Calculated properties

[DFT-PBEsol] orthorhombic PbMgS2 (space group Pmmn) (remark: without LO-TO splitting): maximum zone-center phonon frequency (no LO-TO splitting) = 418 cm^-1
[rev-vdW-DF2] InAl3S4 (space group P63mc): volume per atom = 23 Å3/atom
[DFT (LDA)] tetragonal Sc4FePt (space group P4/mmm) (remark: doubtful: it includes the strain energy of another functional's geometry): E_form = -0.4 eV/atom
[DFT-HSE06] monoclinic SnSeO5 (space group C2/c), P = 1.5 GPa: calculated direct gap Eg,dir = 3.736 eV, optical transition energy (median) = 10.98 eV
[rVV10] orthorhombic C6H3I3 (space group P212121), P = 4.5 GPa: directional harmonic mean hole mass ⟨1/mh*⟩⁻¹ = 1.050 m₀
[M11] LiTaSe3 (space group R3c): calculated energy band gap = 5.0 eV
[SevenNet-0 (machine-learned potential)] rhombohedral BaOsF6 (space group R-3m): volume per atom = 16 Å3/atom
[DFT-r2SCAN] In7PN4Sb2 (space group R3m): density of states N(E) averaged over approximately EF ± 0.4 eV = 0.235 states/eV per atom
[PET-OMat-S (machine-learned potential)] rhombohedral Sc4C3P (space group R-3m): Hill-averaged shear modulus GH = 59.35 GPa, aggregate Young's modulus Y (VRH) = 153.6 GPa, elastic stiffness constant C11 = 198.3 GPa, elastic stiffness constant C12 = 83.29 GPa, elastic stiffness constant C13 = 92.56 GPa, elastic stiffness constant C33 = 184.1 GPa
[MACE-MPA-0 (machine-learned potential)] In5BP4Sb2 (space group Cm) (remark: without LO-TO splitting): maximum zone-center phonon frequency (no LO-TO splitting) = 536 cm^-1
[DFT-PBEsol] zinc-blende CdTe (space group F-43m), shear strain of +4.5% between the [001] and [110] directions: energy difference ΔE with respect to the unstrained lattice = 4.287 meV per atom, stress in shear = 0.891 GPa
[TPSS] trigonal Mo3CrAl2C2 (space group P3m1), shear strain of +6.75% between the [1-100] and [11-20] directions: density of states N(E) averaged over approximately EF ± 0.2 eV = 0.689 states/eV per atom
[DFT-PBEsol] monoclinic MgBH5 (space group C2/c): E_form = -0.1 eV/atom
[DFT-PBEsol] rhombohedral CdZn3Se3Te (space group R3m): directional harmonic mean hole mass ⟨1/mh*⟩⁻¹ = 0.197 m₀
[DFT-HSE06] monoclinic Ba3Pd2P4 (space group C2/m): E_form = -1.1 eV/atom
[DFT-PBEsol] cubic TaTi2 (space group Fd-3m): elastic stiffness constant C44 = 3.56 GPa, largest atomic spin magnetic moment = 0.486 Bohr magnetons, νH = 0.468
[DFT-PBEsol] monoclinic Ca3Mn2N4 (space group C2/m), ferromagnetic order (remark: doubtful): c = 8.201 angstrom
[DFT-PBEsol] cubic Mo2CrMn (space group Fm-3m): volume per atom = 13 Å3/atom
[DFT-r2SCAN] monoclinic Ti5Ir (space group C2/m): density of states N(E) averaged over approximately EF ± 0.2 eV = 1.344 states/eV per atom
[GW (G0W0 from PBEsol)] LiF2H (space group R-3m), +4.5% biaxial strain in the (11-20) plane: calculated direct gap Eg,dir = 12.36 eV
[DFT-r2SCAN] post-perovskite Mn2O3: lattice parameter along the a axis = 2.853 angstrom, b-axis lattice constant = 9.439 angstrom, c = 7.040 angstrom, D_calc = 5.530 g/cm^3, mean nearest-neighbor separation = 1.961 angstrom [lab value: Mn2O3 (α, Ia-3): density 4.89 g/cm³ (298 K)]
[rSCAN] trigonal Hg3Mg5S7Se (space group P3m1), ε_biax = +1% in the (0001) plane: CBM effective mass = 0.19 m₀
[DFT-HSE06] rhombohedral Y2MnZrS6 (space group R3), ε_biax = +1.6% in the (10-10) plane: largest atomic spin magnetic moment = 4.521 Bohr magnetons, energy difference ΔE with respect to the unstrained lattice = 3.462 meV per atom, mean in-plane stress σ∥ (positive = tensile) = 1.568 GPa
[DFT-HSE06] monoclinic Sn2GeO3 (space group C2/c): calculated energy band gap = 0.0 eV
[TPSS] monoclinic SnGeSTe (space group Pm), uniaxial ε_[010] = +3%, ε⊥ = 0: directional harmonic mean hole mass ⟨1/mh*⟩⁻¹ = 0.275 m₀
[DFT-PBEsol] orthorhombic MoWO5 (space group Amm2): E_form = -2.1 eV/atom
[MACE-MPA-0 (machine-learned potential)] monoclinic Hf2IrSi2 (space group C2/m), P = 4 GPa: volume per atom = 16 Å3/atom
[DFT-HSE06] Sr3In2O6 (space group I4/mmm), +0.75% biaxial strain in the (001) plane: calculated energy band gap = 2.2 eV
[DFT-PBEsol] Ba2SrMgS4 (space group P2/m): transverse sound velocity vt of the polycrystalline aggregate = 2.601 km/s, Debye temperature (elastic) = 288.7 K
[DFT (LDA)] orthorhombic Hf3Fe (space group Pnma): density of states N(E) averaged over approximately EF ± 0.4 eV = 1.070 states/eV per atom
[DFT-PBEsol] orthorhombic Ba2TiOS3 (space group Immm), at the lattice parameters of Ba2HfOS3: Hill-averaged shear modulus GH = 31.41 GPa, aggregate Young's modulus Y (VRH) = 78.03 GPa, νH = 0.242, longitudinal sound velocity vl (polycrystalline) = 4.576 km/s, transverse sound velocity vt of the polycrystalline aggregate = 2.669 km/s
[SCAN+rVV10] rhombohedral RbScSSe (space group R3m), at the lattice parameters of KScSSe: calculated energy band gap = 1.8 eV